According to revTPSS, Ta2NbW5C2N6 (I4mm) (remark: doubtful: it includes the strain energy of another functional's geometry) has an enthalpy of formation of -0.31 eV/atom.
At the DFT-LDA level, a 2D sheet of HfZr$_2$TiSe$_8$ (P2/m, No. 10) (1L) (remark: doubtful: it includes the strain energy of another functional's geometry) shows an enthalpy of formation of -1.26 eV/atom.
According to GGA-PBEsol, Ag$_2$Nb$_2$N$_3$F$_3$ (C2, No. 5) has an enthalpy of formation of -1.22 eV/atom.
According to GGA-PBEsol, Ga4Al2SbP2N3 (Pm) has an enthalpy of formation of -0.30 eV/atom.
According to LAK, Ta$_4$As$_3$P (C2, No. 5) (remark: doubtful: it includes the strain energy of another functional's geometry) has an enthalpy of formation of -0.62 eV/atom.
At the DFT-LDA level, SnPtS$_2$Se$_2$ (C2/m, No. 12) (remark: doubtful: it includes the strain energy of another functional's geometry) shows an enthalpy of formation of -0.43 eV/atom.
According to PET-OMAD-S (machine-learned potential), Pb3S2Se (Imm2) (remark: doubtful) has an enthalpy of formation of -0.54 eV/atom.
According to rev-vdW-DF2, YRu2Si2 (I4/mmm) (remark: doubtful: it includes the strain energy of another functional's geometry) has an enthalpy of formation of -0.88 eV/atom.
According to GGA-PBEsol, TaNb$_3$N$_4$ (Imm2, No. 44) has an enthalpy of formation of -1.31 eV/atom.
At the GGA-PBEsol level, Al2TaNbO8 (Cm) shows an enthalpy of formation of -2.95 eV/atom.
At the GGA-PBE level, Zr$_2$CN (P4/mmm, No. 123) (remark: doubtful: it includes the strain energy of another functional's geometry) shows an enthalpy of formation of -1.39 eV/atom.
At the GGA-PBE level, CaNiGeH (P4/nmm) (remark: doubtful: it includes the strain energy of another functional's geometry) shows an enthalpy of formation of -0.51 eV/atom.
At the r2SCAN+rVV10 level, Hf$_2$S$_2$SeTe (P3m1, No. 156) (remark: doubtful: it includes the strain energy of another functional's geometry) shows an enthalpy of formation of -1.56 eV/atom.
According to PET-OMat-S (machine-learned potential), MnFe$_2$Ni$_3$ (P2/m, No. 10) has an enthalpy of formation of -0.04 eV/atom.
According to optB88-vdW, a 2D sheet of MoSeTe (Pm, No. 6) (1L) (remark: doubtful: it includes the strain energy of another functional's geometry) has an enthalpy of formation of -0.32 eV/atom.
At the GGA-PBEsol level, Ti$_4$Cu$_2$O (F$\bar{4}$3m, No. 216) shows an enthalpy of formation of -0.82 eV/atom.